First-principles data

| Crystal | Space group | System | Theory | Remark | Result |
|---|---|---|---|---|---|
| reaction 2 NH* → NH2* + N* on N/Ti-terminated TiN(100) | - | - | rev-vdW-DF2 | this method missed its lab check | activation barrier with respect to the separately adsorbed reactants 1.02 eV |
| OH,H-co-terminated Si(100)-(2×1), one OH and one H per dimer, with same-side placement of every OH in the row | - | etch step (*Si)2(*SiH)Si(OH) + HBr(g) → (*Si)2(*SiH)SiBr + H2O(g) (HBr replacing OH), 1.18 nm^2 surface supercell | HSE06-D3(BJ)//r2SCAN+rVV10 | r2SCAN+rVV10 missed its lab check on barriers; a higher saddle may lie on the way; the saddle covers only a later part of the step | reaction barrier with respect to the path's starting point 0.47 eV; transition-state energy vs. reactants at infinite separation -0.10 eV; largest cumulative energy rise from any state to a later one on the reaction and desorption pathway 0.47 eV |
| amorphous SiO2 surface with an OH density of 4.1 nm⁻² | - | reaction O-H* + HfCp(OMe)3 → O-Hf(C5H5)(OMe)2* + MeOH (HfCp(OMe)3 = (cyclopentadienyl)trimethoxohafnium) at a full inhibitor layer of acetic acid (bound by AcOH + OH* → C2H3O2* + H2O; 3.4 per nm²), 1.45 nm² slab cell, gas phase at 10 Pa | transition-state theory on r2SCAN+rVV10 | not checked against measurements; one patch of a glass that a learned potential made; the slab has a lower form; with estimated vibrations | activation energy of the reaction from the adsorbed state, from the local Arrhenius slope at 250 °C 0.44 eV; log10 of the pre-exponential factor for the reaction from the adsorbed state in s⁻¹ at 250 °C 13.1; decadic logarithm of the rate coefficient in s⁻¹ for reaction out of the adsorbed state at 250 °C 8.9; decadic logarithm of the reverse reaction rate constant, k in s⁻¹, at 250 °C 10.0; decadic logarithm of the reaction probability per incident molecule at 250 °C -6.6 |
| gaseous ZnMe(OEt)⁻ | - | doublet, anion of: ethoxo(methyl)zinc | ωB97X-D3(BJ) | the ion is at best metastable | centre-to-ligand Zn–C distance 2.028 Å; Zn–O distance 1.904 Å; bond angle ∠(C–Zn–O) 123 ° |
| boron monophosphide | F-43m, No. 216 | Frank partial bounding an intrinsic stacking fault, b = 1/3⟨111⟩, line direction ⟨110⟩, stacking fault on (111), lowest-energy core structure found, dislocation dipole array with core separation 13 Å | DFT (r2SCAN) | not checked against measurements | shortest B-P bond length at the P core 1.89 Å; d_max(B–P) at the P core 2.21 Å; shortest P-P bond length at the P core 2.28 Å; longest P–P bond length in the P dislocation core 2.44 Å |
| clean Ru(0001) surface | - | C atom (in C2H6In; bonded to 3 H and In; one of 2 alike) of the adsorbed product of the step InMe3 → InMe2* + Me*, at a coverage of 0.99/nm² | PBEsol ΔSCF on r2SCAN+rVV10 geometries | its lab check passed, but had no case like this; the product may have lower forms | BE(C 1s) relative to the Fermi edge with single-line experimental calibration 282.91 eV |
| monoclinic (P21/c) ZrO2 with Gd on 6.25% and Ti on 3.12% of cation sites and compensating vacancies on 1.56% of O sites | - | zero pressure, one Zr29Gd2TiO63 SQS | DFT (PBEsol) | not checked against measurements | one third of the trace of the optical dielectric tensor 5.26 |
| the aqueous cleavage of the Si-F bond of SiH(SiH3)2-F (a cluster model of silicon after a halogen's etch) by OH⁻ | - | 3 further explicit waters, etchant at 1 mol/L, associative path | ωB97M-V/SMD//B3LYP-D4 | this method missed its lab check; rough, as its top isn't a saddle | free energy of activation ΔG_act (25 °C, max. rise from reactants or any prior minimum) 33.8 kJ mol⁻¹; base-10 logarithm of the per-bond Eyring rate in s⁻¹ at 25 °C and an etchant concentration of 1 mol L⁻¹ 6.9 |
| the gas-phase ion-pair formation e⁻ + NiCl(OH) → NiCl⁺ + OH⁻ + e⁻ | - | - | CCSD(T)//ωB97X-D3(BJ) | not checked against measurements | thermochemical threshold at 0 K 11.33 eV |
| NH on NiAl(110) with mixed Al/Ni termination | - | cell cross-section 0.94 nm^2 | rev-vdW-DF2 | - | work function Φ at 1.1 nm⁻² 4.58 eV; mean Bader partial charge summed over each adsorbate, at 1.1 adsorbates per square nanometer -1.36 e; work function Φ at 6.4 nm⁻² 3.47 eV; mean Bader partial charge summed over each adsorbate, at 6.4 adsorbates per square nanometer -1.39 e; work function Φ at 8.5 nm⁻² 3.23 eV; mean Bader partial charge summed over each adsorbate, at 8.5 adsorbates per square nanometer -1.40 e |
| thermally activated atomic layer deposition of Al3Ti on the Al termination of Al3Ti(110) by successive exposures to Ti[CH3CH(CH3)O]4, Al(CH3)2Cl and then H2 | - | doses: 10 Pa for 2 s then 100 Pa for 10 s then 100 Pa for 10 s, with 5 s purges | a mean-field microkinetic model on rev-vdW-DF2 (worse than guessing on published processes) | this model missed its lab check; the model has no sink for the precursor's carbon, so any that stays limits growth; saturation is unsure, as dense layers rebuild the surface; no growth of Al3Ti, with solid Al2O3 favoured; that may be false, as this functional puts deposition too far uphill | net growth per cycle (GPC) of Al at 200 °C -0.0076 atoms/nm²; net growth per cycle (GPC) of Ti at 200 °C 0.00 atoms/nm² |
| reconstructed bare β-Si3N4(0001) after substitution of Cl for N (4.0 N sites per nm², 3 Cl per site) | - | removal of one surface atom as SiCl4(g), 1.50 nm^2 surface supercell | rev-vdW-DF2//r2SCAN+rVV10 | not checked against measurements; a rebuilt layer, which a real surface needn't reach; an upper bound | energy of removal at the most favourable site found, using surface ligands where any are needed 2.53 eV |
| diamond-cubic Ge | Fd-3m | interstitial Na, charge +1 | r2SCAN + T-matrix | not checked against measurements | resonance frequency for phonon scattering 4.9 THz |
| Ti(OMe)4 adsorbed on bare anatase TiO2(101) | - | adsorbed without dissociation, 0.86/nm² | rev-vdW-DF2//r2SCAN+rVV10 | not checked against measurements; counts from the monomer, though the vapour can be largely dimers | Ead (negative values indicate attraction to the surface) -2.23 eV |
| full-Heusler LuNi2Sn | - | - | RPBE + Boltzmann transport with electron-phonon scattering | the same calculation in r2SCAN missed its lab check on Hall coefficients for a constant mean free path | ordinary RH (295 K, B → 0) 4.96 ×10⁻¹⁰ m³/C; lattice-scattering-limited Hall mobility at 295 K 11 cm²/Vs |
| reaction SiH3N(CH3)2* → SiH2N(CH3)2* + H* on Ni-terminated δ-Ni2Si(100) (axes b < a < c) precovered with 1.3 iPr-amd per nm² | - | 1.57 nm² cell, iPr-amd: N,N'-diisopropylacetamidinate | optB88-vdW//rev-vdW-DF2 | the same calculation in rev-vdW-DF2 missed its lab check on clean surfaces' barriers; the layer rearranges into a higher form than its reference, and a lower one may exist; the clean surface's cell may differ in width | ΔETS relative to the clean surface (gas-phase reference for both) 0.61 eV |
| clean (-111)-oriented slab of monoclinic ZrO2 | - | etch step CF4(g) → CF3 (on 1 O) + F (on 1 Zr) (CF4 breaking its C-F bond), 1.33 nm^2 surface supercell | rev-vdW-DF2//r2SCAN+rVV10 | not checked against measurements | E(TS) − E(adsorbed state) 1.90 eV; transition-state energy vs. reactants at infinite separation 1.65 eV; reverse barrier 3.54 eV; maximum energy climb along the reaction path, from any state to a later one 1.90 eV |
| reaction AsH2(CF3)(g) → AsH2(g) + CF3(g) | - | - | B2GP-PLYP-D3(BJ)//ωB97X-D3(BJ) | not checked against measurements | BDE(0 K) 2.63 eV |
| the complex stacking fault on (1 1 1) with displacement vector 1/6[1 1 -2] in L12 Al3Li | - | - | RPBE | not checked against measurements | stacking fault energy 0.231 J/m² |
| the reaction (Cp)* → cyclo[CCHCHCHCH]* + H* on Si-terminated Mo3Si(110) | - | - | harmonic transition-state theory on RPBE//rev-vdW-DF2 | - | log10 k_fwd (s⁻¹) at 200 °C 2.8; log10 k_fwd (s⁻¹) at 300 °C 4.6; log10 k_fwd (s⁻¹) at 400 °C 5.8; base-10 logarithm of the per-site reverse rate constant in s⁻¹ at 300 °C and unit coverages 6.5 |
| Zn-doped GaN (P63mc, 2.78% of Ga sites substituted, 1.2×10²¹ cm⁻³) | - | without spin-orbit coupling, periodic arrangement of neutral dopant atoms, undoped bulk r2SCAN cell dimensions | DFT (r2SCAN) | the same calculation in HSE06 missed its lab check; the mass is rough, as the band is strongly mixed | hole optical effective mass 1.54 m₀; unscreened plasma energy ħω_p 1.05 eV |
| H + Sr system (two neutral atoms in free space) | - | pair energy minus the sum of the isolated-atom energies, lowest state found | scalar-relativistic CCSD(T) | not checked against measurements | interaction energy at a separation of 0.05 Å 7320.8 eV; interaction energy at a separation of 0.07 Å 4588.7 eV; interaction energy at a separation of 0.1 Å 2695.7 eV; interaction energy at a separation of 0.125 Å 1879.4 eV; interaction energy at a separation of 0.15 Å 1367.5 eV; interaction energy at a separation of 0.2 Å 790.2 eV |
| Cu_5/InP(110) (clean surface) | - | most favorable stacked or standing-up configuration | r2SCAN+rVV10 | may include a change of the surface itself; an atom lies within the surface | shortest Cu-Cu distance in the cluster 2.29 Å; minimum distance to surface P atoms 2.19 Å; total Bader charge of the cluster 0.47 e; Σm_Hirshfeld over the cluster atoms (spin only) 0.0 μ_B; energy to detach the cluster from the support with its shape held frozen (positive if bound) 9.45 eV |
| amorphous In2O3 | - | O atom (bonded to 3 In; 3.64 Å from the defect) at an O vacancy holding two H (charge 0; as two H on metals; the missing O was bonded to 4 In; nearest metals In at 2.0 Å, In at 2.1 Å, In at 2.9 Å, In at 3.2 Å and In at 3.6 Å) | HSE06 on r2SCAN geometries | such values missed their lab check; a learned potential made the glass; the structure isn't a minimum in HSE06 | ¹⁷O C_Q 5.48 MHz |
| bare (001) face of TiSi2 in the C54 structure (Strukturbericht notation) | - | inhibitor layer of butylphosphonic acid (bound by BuPO3H2 → PC4H10O3* + H*), simulation cell cross-section 1.57 nm² | RPBE//r2SCAN+rVV10 | r2SCAN+rVV10 missed its lab check on layers' densities and losses; sensitive to the site; the slab has a lower form | reaction energy per added molecule from 0 to 0.6 per nm² -1.73 eV; reaction energy per added molecule from 0.6 to 1.3 per nm² -1.54 eV; reaction energy per added molecule from 1.3 to 1.9 per nm² -1.39 eV; reaction energy per added molecule from 1.9 to 2.6 per nm² -1.00 eV; reaction energy per added molecule from 2.6 to 3.2 per nm² -1.87 eV; reaction energy per added molecule from 3.2 to 3.8 per nm² 0.35 eV |
| intermediate in the aqueous cleavage of the Si-N bond of Si(OH)3-N(SiH3)2 (a cluster model of silicon nitride) by HF with H3O⁺ | - | 3 further explicit waters, etchant at 1 mol/L, its parts already together, associative path; at this point: adduct | ωB97M-V/SMD//B3LYP-D4 | - | Si-N WBO (bond to leaving group) 0.39; intrinsic atomic orbital (IAO) charge on the Si center 1.91 e; IAO partial charge of the leaving nitrogen atom -1.09 e; Wiberg bond order (WBO) of the new silicon–fluorine bond 0.53 |
| WSi2 | I4/mmm | C11b structure, in biaxial tension in (100), equal strains in the plane, free along its normal | DFT (PBEsol) | not checked against measurements; in r2SCAN an instability sets in before the peak | biaxial σ_ideal (true stress, first peak) 31.1 GPa; biaxial engineering strain at peak stress 11.2 % |
| 5-layer stack of MoS2 in AbA CaC BcB CaC AcA stacking | - | registry given bottom first, anions in caps | DFT (LDA) | not checked against measurements | electrostatic potential offset of layer 2 relative to layer 1 (averaged over each layer's atoms, layers labelled from the bottom) 96.0 mV; electrostatic potential offset of layer 3 relative to layer 2 (averaged over each layer's atoms, layers labelled from the bottom) 81.2 mV; electrostatic potential offset of layer 4 relative to layer 3 (averaged over each layer's atoms, layers labelled from the bottom) -81.5 mV; electrostatic potential offset of layer 5 relative to layer 4 (averaged over each layer's atoms, layers labelled from the bottom) -15.3 mV |
| α-AlF3(01-12) with a single AlF3 ad-unit | - | reaction Al* + 3 F* + H2(g) → AlHF2(g) + HF(g) at the added Al atom (originally bonded to 5 F), 1.92 nm^2 surface supercell | ωB97M-V//r2SCAN+rVV10 | r2SCAN+rVV10 missed its lab check on which materials etch | overall reaction energy, normalized per atom removed 4.83 eV |
| anatase TiO2 with 1 Pb for Ti and 2 Ta for Ti in 8 formula units | - | lowest arrangement found, stress-free, space group P2, the ideal anatase cell's axes a ≤ b | DFT (LDA) | not checked against measurements; functionals disagree on how polar it is; one mode may be slightly unstable; includes local shifts around the defects | average a-axis polar displacement of titanium atoms 0.000 Å; average Ti polar off-centering along b 0.000 Å; mean Ti polar displacement ⟨uc⟩ 0.000 Å; ionic polarization calculated from formal charges 0.7 μC/cm² |
| amorphous multicomponent oxide with In, Ga and Zn cations in a mole ratio of 2:1:3 | - | Zn atom (bonded to 5 O; 2.99 Å from the defect) at interstitial H (charge -1; as H on metal; nearest metals Zn at 1.6 Å, Zn at 1.9 Å, Zn at 2.1 Å, Zn at 2.3 Å and Zn at 3.0 Å) | LAK on r2SCAN geometries | such values missed their lab check; a learned potential made the glass; usually not the lowest form at this charge | C_Q (e²qQ/h) of ⁶⁷Zn -17.6 MHz |
| amorphous multicomponent oxide with In, Ga and Zn cations in a mole ratio of 5:1:3 | - | O atom (bonded to 1 In, 1 Ga and 1 Zn at 1.96 to 2.04 Å), quenched, defect-free, sample ID 3 | DFT (r2SCAN) | such values missed their lab check; a learned potential made the glass | ¹⁷O C_Q 4.85 MHz; η (EFG) 0.45 |